Compound, Space group, Case, Theory, Remark, Result
ordered TiSi0.75Ge0.25, P2/m, "neutral Ge_Si (site 3 of 3), 32 atoms per supercell", PBE, -, N(E) within ~0.4 eV of E_F 0.579 states/eV per atom
WB (tungsten boride), C2/c, "neutral O_i, 32 atoms per supercell", vdW-DF-C09, -, N(E) within ~0.4 eV of E_F 0.302 states/eV per atom
W2MoN3 (tungsten molybdenum nitride), P-6m2, "Ti_W, sublattice concentration 1/8", r2SCAN, -, N(E) within ~0.4 eV of E_F 0.400 states/eV per atom
intermetallic Cu3Ir, Pm-3m, -, PBEsol, -, N(E) within ~0.4 eV of E_F 0.698 states/eV per atom; Hill-averaged shear modulus G_H 65.37 GPa; polycrystalline Young's modulus (Hill) 178.2 GPa; maximum phonon frequency at Γ (simulation cell) 249.4 cm-1; direction-averaged Drude plasma frequency 5.152 eV; orientation-averaged ρλ product 8.310 10⁻¹⁶ Ω m²
C1b MnNiSb, -, "Pb_Sb, sublattice concentration 1/8", LAK, -, N(E) within ~0.4 eV of E_F 0.350 states/eV per atom; spin polarization near the Fermi level 36.09 %; total magnetization of the cell 32.51 μ_B; maximum spin magnetic moment on a single atom 4.039 μ_B
HfZrN (hafnium zirconium nitride), Cmmm, "O_N (next to 4 Hf and 2 Zr), sublattice concentration 1/8", r2SCAN, -, N(E) within ~0.4 eV of E_F 0.414 states/eV per atom
MnVO4, Cmmm, "neutral Mn-on-V antisite, 24-atom cell", PBEsol, -, N(E) within ~0.4 eV of E_F 0.411 states/eV per atom; spin polarization near the Fermi level -24.43 %; total magnetization of the cell 14.77 μ_B; maximum spin magnetic moment on a single atom 2.306 μ_B
Ni2AsBi, P-6m2, -, PBE, -, N(E) within ~0.4 eV of E_F 0.604 states/eV per atom
intermetallic CdGa2, P-3m1, -, vdW-DF, doubtful, N(E) within ~0.4 eV of E_F 0.347 states/eV per atom
TaNbRe2Si8 (tantalum niobium rhenium silicide), P-1, -, LAK, -, N(E) within ~0.4 eV of E_F 0.168 states/eV per atom
ordered W0.25Mo0.75N, P3m1, "O_N (site 8 of 8), x_O = 12.5%", optB88-vdW, -, N(E) within ~0.4 eV of E_F 0.445 states/eV per atom
Y2Zn17, R-3m, -, PBEsol, -, N(E) within ~0.4 eV of E_F 0.239 states/eV per atom